Ni₄AgCuSn₂ (space group P4/mmm, no. 123), point defect Sb_Sn (14-fold site), 25% Sb-doped by DFT-PBE → average bond length at the dopant site (14 nearest neighbors) 2.829 Å, per-atom volume change ΔV/V0 0.182 %
NbW₂CrP₂ (space group P4mm, no. 99), point defect Mn_Nb, 1-in-4 replacement by DFT-PBE (remark: doubtful: the cell, or its vacuum, may be too small for this result) → average bond length at the dopant site (14 nearest neighbors) 2.791 Å